Computed values

* Si-rich a-SiN:H with 13 at.% H (Si$_{52}$N$_{56}$H$_{16}$ model), reaction Si-H + H2 → Si-H + H2 of one molecule with one Si-H bond, one representative 1.48 Å bond, attacked Si coordinated by 1 H and 3 N, leaving H by 1 Si: rev-vdW-DF2 on r²SCAN+rVV10 geometries (remark: not checked against measurements; the glass is a bond-switching model) energy of the unreacted molecule adjacent to the bond vs. the isolated molecule and guest-free glass -0.09 eV
* glassy Si$_4$O$_5$N$_2$, reaction Si-N + HBr → Si-Br + H-N of one molecule with one Si-N bond, for one 1.62 Å Si–N bond chosen for its low-energy transition state, attacked Si coordinated by 4 N, leaving N by 2 Si, Si–N–Si angle 142°: r²SCAN on r²SCAN+rVV10 geometries (remark: not checked against measurements; a learned potential made the glass) energy of the unreacted molecule adjacent to the bond vs. the isolated molecule and guest-free glass -0.08 eV